Ni substituting for Cd in CdP2 [Pna21] (1 in 8) was studied in GGA-PBEsol, where its energy of substitution equals 0.65 eV.
Within r²SCAN, ZrTiF<sub>6</sub> [R-3m, no. 166] (remark: doubtful: the cell isn't fully relaxed) is found to have a mean density of states in a window of roughly ±0.4 eV centred on E<sub>F</sub> of 0.329 states/eV per atom and a maximum spin magnetic moment on a single atom of 1.392 μB.
Cd4SnS5 [I4/mmm] was studied in MACE-MPA-0 (machine-learned potential) (remark: without LO-TO splitting), where its top zone-centre optical mode equals 242 cm-1.
Within GGA-PBEsol, N substituting for O (site 1 of 4) in Mg7ZnO8 [Pmmm] (1 in 16) is found to have a net spin magnetic moment per cell of 0.999 μB and a maximum spin magnetic moment on a single atom of 0.448 μB.